With r²SCAN, we obtain for WGeAs (space group C2/m) a pressure coefficient of the highest zone-center phonon frequency of 2.66 cm⁻¹ per GPa, a mode Grüneisen parameter of the highest-frequency zone-center phonon of 1.52, a dω/dP of the highest Raman-active mode of 2.66 cm⁻¹ per GPa, a min. mode Gruneisen parameter at Γ (wavenumbers over 50 cm⁻¹) of 0.46, a bulk modulus B under hydrostatic conditions of 158 GPa and a highest Γ-point phonon frequency without LO–TO splitting of 276 cm^-1.
Calculations on a (0 1 0) slab of Ba3BP3O12 (space group Ibca) with r²SCAN yield a specific surface energy of 0.37 J/m².
With r2SCAN+rVV10, we obtain for Ba2Sn3S8 (space group C2/m) a V/N of 27.4 A^3/atom.
With Meep, on r2SCAN with the gap of HSE06, we obtain for MgRu2O6 (space group P4_2/mnm) an extinction ratio of the wire grid at 248 nm of 14.5 dB and an optical transmission through the wire-grid polarizer (WGP) at 248 nm of 43 %.
Calculations on Y5AlTe4 (space group I4/m) with r2SCAN, from the Fermi surface yield a mean plasma frequency of 3.43 eV.
With r2SCAN+rVV10, we obtain for KGdS2 (space group R-3m) a ρ of 4.15 g/cm3, an energy relative to competing phases of -190 meV atom⁻¹ and a cohesive energy Ec of 5.00 eV/atom.
With r2SCAN+U, we obtain for Bi2FeGaO6 (space group P1) a bulk modulus B of 82 GPa.
Calculations on beta-NaFeO2-type zinc germanium nitride with r²SCAN yield a largest principal value of the r2SCAN BTE lattice thermal conductivity tensor at 300 K of 66.16 W/(m K) and a κL(isotopically pure)/κL(natural) − 1 (r2SCAN, 300 K) of 7.9 %.